{"compound": "the reaction NH2NH* → NHNH* + H* on Rh(111) precovered with 11.9 F per nm²", "system": "1.01 nm² cell", "method": "harmonic transition-state theory on r2SCAN+rVV10//rev-vdW-DF2", "remark": "the same calculation in rev-vdW-DF2 missed its lab check on clean surfaces' barriers; the barrier may be too high, as the path starts above the reactants' lowest state; the slab's lower magnetic state isn't used", "log10 k_f(200 °C) in s⁻¹": -14.8, "log10 k_f(300 °C) in s⁻¹": -9.9, "log10 k_f(400 °C) in s⁻¹": -6.4, "log10 of the reverse rate constant in s⁻¹ at 300 °C, per site at unit coverages": -0.1}
{"compound": "reaction HCl* → Cl* + H* on Mo/Si-terminated tetragonal MoSi2(110)", "method": "harmonic transition-state theory on optB88-vdW//rev-vdW-DF2", "remark": "the same calculation in rev-vdW-DF2 missed its lab check on barriers; the saddle is mainly another motion than the bond's breaking", "log10 k_f(200 °C) in s⁻¹": 12.8, "log10 k_f(300 °C) in s⁻¹": 12.8, "log10 k_f(400 °C) in s⁻¹": 12.9, "log10 of the reverse rate constant in s⁻¹ at 300 °C, per site at unit coverages": 1.9, "log10 of the reactive sticking coefficient at 300 °C": 0.0}
{"compound": "the reaction MoO2(C2H5)I* → MoO2I* + C2H5* on Mo(110)", "method": "harmonic transition-state theory on rev-vdW-DF2", "remark": "this method missed its lab check on barriers", "log10 k_f(200 °C) in s⁻¹": 8.1, "log10 k_f(300 °C) in s⁻¹": 8.9, "log10 k_f(400 °C) in s⁻¹": 9.5}
{"compound": "Ru(CH2CHCHCH2)* + O* → Ru(CH2CHCHCH)* + OH* on Ru(10-11)", "method": "harmonic transition-state theory on rev-vdW-DF2", "remark": "this method missed its lab check on barriers", "log10 of the forward reaction rate per site in s⁻¹ at unit coverages and 200 °C": -0.1, "log10 of the forward reaction rate per site in s⁻¹ at unit coverages and 300 °C": 2.2, "log10 of the forward reaction rate per site in s⁻¹ at unit coverages and 400 °C": 3.8, "log10 of the reverse rate constant in s⁻¹ at 300 °C, per site at unit coverages": 3.9}